Calculated properties

[r²SCAN+rVV10] P4/nmm BiOBr(001) on Imma SiB3(110): work of separation per unit area = 0.76 J/m^2, d_min (film–substrate) = 2.02 angstrom, potential step due to the interface dipole = 0.15 eV
[r²SCAN with HSE06 band edges] CoSn₂/InP(001) Schottky junction (remark: this method failed its lab check): Schottky barrier height for electrons = 0.40 eV, Schottky barrier height for holes = 0.93 eV
[HSE06+SOC] HgₓMg₁₋ₓSe (x = 0.0625)/MgS₁₋ₓSeₓ (x = 0.75) heterojunction grown on InP(001): ΔE_c (MgS₀.₂₅Se₀.₇₅ relative to Hg₀.₀₆₂₅Mg₀.₉₃₇₅Se) = 0.236 eV, ΔE_v (Hg₀.₀₆₂₅Mg₀.₉₃₇₅Se relative to MgS₀.₂₅Se₀.₇₅) = 0.257 eV, computed E_g(Hg₀.₀₆₂₅Mg₀.₉₃₇₅Se) = 3.130 eV, computed E_g(MgS₀.₂₅Se₀.₇₅) = 3.623 eV
[r²SCAN+rVV10 with HSE06 band edges] SnSe/ZnPS₃ vdW heterojunction: ΔE_c (SnSe relative to ZnPS₃) = 0.159 eV
[HSE06+SOC] Al0.375Ga0.625Sb/MgS0.1875Se0.3125Te0.5 on Al0.375Ga0.625Sb(110) (remark: this method failed a lab check: barrier for electrons): ΔE_c (MgS₀.₁₈₇₅Se₀.₃₁₂₅Te₀.₅ relative to Al₀.₃₇₅Ga₀.₆₂₅Sb) = 0.061 eV
[r²SCAN with HSE06 band edges] Ta₂Si/AlGaN₂(101̄0) Schottky junction (remark: this method failed its lab check): Schottky barrier height for electrons = 1.66 eV, Schottky barrier height for holes = 2.52 eV
[r²SCAN+rVV10 with HSE06 band edges] orthorhombic Nb₂B₃(010)/orthorhombic MgB₄(101) stack (remark: this method failed a lab check: a barrier's change between two metals on one substrate): Schottky barrier height for electrons = 0.49 eV, Schottky barrier height for holes = 0.18 eV
[HSE06+SOC] AlAs₁₋ₓSbₓ (x = 0.9375)/InAs heterojunction grown on GaSb(110): ΔE_c (InAs relative to AlAs₀.₀₆₂₅Sb₀.₉₃₇₅) = -1.412 eV, ΔE_v (AlAs₀.₀₆₂₅Sb₀.₉₃₇₅ relative to InAs) = 0.184 eV, computed E_g(AlAs₀.₀₆₂₅Sb₀.₉₃₇₅) = 1.481 eV, computed E_g(InAs) = 0.253 eV
[r²SCAN+rVV10 with HSE06 band edges] h-YInO₃(112̄0) on an orthorhombic HfGeTe₄(010) substrate: ΔE_v (YInO₃ relative to HfGeTe₄) = -1.90 eV, ΔE_c (YInO₃ relative to HfGeTe₄) = 1.02 eV
[r²SCAN+rVV10] monoclinic LaTaO₄(100) with a cubic MgAl₂O₄(110) overlayer: work of separation per unit area = 1.54 J/m^2, d_min (film–substrate) = 1.80 angstrom, potential step due to the interface dipole = 0.84 eV
[r²SCAN with HSE06 band edges] crystalline Mo₃AlC₄ on an a-ZrO₂ substrate, interfacial oxygen 2 nm⁻² (remark: a learned potential made the glass; doubtful): Schottky barrier height for holes = 4.031 eV
[r²SCAN with hybrid band edges] interface between a-Al₀.₉Y₀.₁O₀.₉₁N₀.₃₉ and 4H-SiC (remark: a learned potential made the glass): ΔE_v (4H-SiC relative to Al₀.₉Y₀.₁O₀.₉₁N₀.₃₉) = 1.543 eV
[r²SCAN+rVV10] cubic MgS(100) with a hexagonal CdSe(112̄0) overlayer: work of separation per unit area = 0.37 J/m^2, d_min (film–substrate) = 2.77 angstrom, potential step due to the interface dipole = 0.43 eV
[r²SCAN] Ni₃Sb/AlGaN₂(0001) Schottky junction: areal energy density of the interface = 1.52 J/m^2
[r²SCAN] WGe₂/ZnS(001) Schottky junction: areal energy density of the interface = 1.69 J/m^2
[r²SCAN] substitutional Sb on Ge or Si sites at the Si₀.₅Ge₀.₅/Si(001) interface, impurity sheet density 0.84×10¹⁴ cm⁻² (remark: the alloy is an ordered stand-in): interface segregation energy E_seg with respect to bulk Si = 0.01 eV, energy to transfer the dopant from the Si₀.₅Ge₀.₅ interior to the interface = -0.05 eV